RPBE on rescaled r2SCAN geometries run on Rh [Fm-3m, No. 225], cleavage along a (111) plane doped with Ta at Rh sites, 4.0 Ta per nm² or 1 per 4 primitive cells of the plane, neutral cell, cut between atomic planes 2.19 Å apart (remark: the same calculation in r2SCAN missed its lab check; may be of another magnetic state) finished: change in the relaxed work of separation per Ta atom (its segregation energy from the crystal to the new surface, negative if it embrittles) = 0.52 eV, relative change in the relaxed work of separation (from the pure crystal's) = 8.9 %